Task: estimate the r2SCAN+rVV10 result for the reaction N-H* + WF6 → N-WF5* + HF (first ligand exchange) on beta-Si3N4 (0001) surface, 6.0 NH2/nm² + 6.0 NH/nm² (1.50 nm² surface cell) (remark: other bonds change too).
Answer: interatomic distance of the newly created W-N bond in the reaction product 1.79 angstrom